Calculated properties

| Compound | Symmetry | System | Theory | Result |
|---|---|---|---|---|
| Sc₃Cu₂Ga₉ | C2/m | - | HISS | density of states within about 0.4 eV of the Fermi level 0.270 states/eV per atom |
| CsK2CdF5 | Immm | neutral Cd vacancy, 36-atom cell | r2SCAN+D3(BJ)-ATM | net spin moment of the cell 2 μB; largest spin moment on one atom 0.228 μB |
| In4GaAl3P8 | Cm | Ge substituting for Al (site 2 of 2), 1 in 6 | HSE06 hybrid DFT | theoretical widest gap near the Fermi level 1.464 eV; theoretical gap between filled and empty levels 0.000 eV |
| TiRh | Cmcm | (010) surface, 9.3 Å film | r2SCAN meta-GGA | mean distance to the nearest neighbour 2.565 Å; distance between the film's outermost nuclei 6.985 Å; shortest distance between two atoms 2.504 Å |